DFT results

Calculations on a surface Hf atom (bonded to 7 O; 2.5 Å below the adsorbate-free surface's top heavy atom) beside reacted HCl (split into Cl (on Hf) and H (on O)) on non-crystalline HfO2 carrying 6.7 OH per nm² of surface (coverage 0.84 per nm²) with PBEsol ΔSCF on r2SCAN+rVV10 geometries (remark: its lab check passed, but had no case like this; one small patch, and a learned potential made the glass; other products may be lower; less sure for a transition metal in a compound) yield a Hf 4f7/2 CLS relative to the substrate component of 0.57 eV. With HSE06 ΔSCF on r2SCAN+rVV10 geometries, we obtain for a Hf atom (in C4H13HfN2O; bonded to 2 N and O, and to 2 O of the surface) of the adsorbed product of the step O-Hf(C5H5)(NMe2)2* + H2O → O-Hf(NMe2)2(OH)* + CpH (earlier: HfCp(NMe2)3 binds at O-H and loses NMe2 as HNMe2) on SiO2(101) (α-cristobalite, single SiOH: 4.9 nm⁻²) (coverage 0.61 per nm²) (remark: not checked against measurements; the product may have lower forms; less sure for a transition metal in a compound) a binding-energy shift of the Hf 4f7/2 photoemission line relative to the Hf site bonded to 3 N and 5 C in the gas-phase HfCp(NMe2)3 precursor of 1.44 eV.